When Zn<sub>2</sub>SiO<sub>4</sub>(100) [I-42m] (d<sub>slab</sub> = 4.7 Å) is calculated with r2SCAN, the theoretical smallest direct gap is 3.295 eV. In experiments on bulk Zn2SiO4 (willemite, R-3), the band gap is 5.4 eV.
When ordered Mg<sub>0.5</sub>Zn<sub>0.5</sub>S<sub>0.5</sub>Se<sub>0.5</sub>(10-10) [P6<sub>3</sub>mc] (d<sub>slab</sub> = 10.4 Å) is calculated with HSE06, the theoretical smallest direct gap is 2.901 eV.